Simulation summary

| crystal | symmetry | system | theory | remark | result |
|---|---|---|---|---|---|
| Hg4ZnSe2Te3 | No. 160 | (11-20) surface, 4.4 Å thick | HSE06 | doubtful: it includes the strain energy of another functional's geometry | γ_surf 0.07 J/m^2 |
| MoRh8 | I4/mmm | - | r2SCAN | - | calculated density 12.23 g/cc; mean distance to the closest neighbouring atom 2.659 angstrom; length of lattice vector a 8.094 angstrom; cell length c 3.812 angstrom; average nearest-neighbor distance around Rh (CN = 12) 2.700 angstrom |
| BaMgPt2In | No. 119 | substitutional nickel impurity at the platinum site (Ni(Pt)), with 25% nickel | SOGGA | - | D(E) averaged from about 0.4 eV below to about 0.4 eV above EF 0.530 states/eV per atom |
| Rb2Sb2Al2O7 | No. 164 | substitutional fluorine impurity at the oxygen site (F(O)) (5-fold site), substituted fraction x = 1/14 | r²SCAN+D4 | - | M_tot per cell 1.002 μB; largest single-site spin moment (m_max) 0.310 μB |
| Rb2TcCl6 | Fm-3m | neutral Tc vacancy, 36-atom cell, from the pure elements | LDA | doubtful: it includes the strain energy of another functional's geometry | E_form 5.39 eV |
| TiMo3 | No. 71 | (010) surface, 6.6 Å thick | r2SCAN | - | mean distance to the closest neighbouring atom 2.655 angstrom; slab thickness between the outermost nuclei 4.448 angstrom; smallest interatomic separation 2.636 angstrom |
| SrLa2SnO6 | No. 14 | (001) surface, 9.0 Å thick | r²SCAN+D3(BJ) | - | electron affinity 2.73 eV |
| RuIr5 | No. 65 | neutral iridium monovacancy (V(Ir)) (site 1 of 3), Ru-rich limit, 36-atom supercell | MS-PBEl | doubtful: it includes the strain energy of another functional's geometry | E_form 2.95 eV |
| Ta2ReS5Se | No. 8 | ultrathin sheet, 2L | LDA | - | D(E) averaged from about 0.2 eV below to about 0.2 eV above EF 0.403 states/eV per atom |
| In3GaScAlP6 | No. 5 | - | PET-OMAD-S (machine-learned potential) | - | polycrystalline transverse sound velocity 2.527 km s⁻¹; elastic Debye temperature θD 294.4 K |
| H4MnPO5F | No. 2 | neutral hydrogen monovacancy (V(H)) (site 4 of 4), 24-atom host supercell | r²SCAN+rVV10 | - | mean outward relaxation of the nearest neighbours around the defect 0.207 angstrom; maximum displacement of a host atom from its unrelaxed position 0.602 angstrom |
| CaAgAsO4 | No. 63 | neutral oxygen monovacancy (V(O)) (site 2 of 2), vs. pure elements, 28 atoms/cell | r2SCAN | - | E_form 3.14 eV |
| Ti6Ta2Mo | P-3 | - | PBEsol | - | bulk modulus B0 143 GPa |
| TaCrGaC | P-6m2 | neutral Ga-on-Cr antisite, 32-atom cell | PBEsol | doubtful | M_tot per cell 1.266 μB |
| Mn5Co3 | No. 65 | - | PBEsol | doubtful: the run may have ended in a false, metastable or unconverged electronic or spin state | D(E) averaged from about 0.4 eV below to about 0.4 eV above EF 1.236 states/eV per atom; spin polarisation in the vicinity of the Fermi level 21.37 %; largest single-site spin moment (m_max) 1.578 μB |
| Sr2ZnGa4Ge3 | No. 115 | neutral germanium on the gallium site (Ge(Ga)) (site 1 of 3), 40-atom host supercell | PBEsol | - | D(E) averaged from about 0.4 eV below to about 0.4 eV above EF 0.295 states/eV per atom |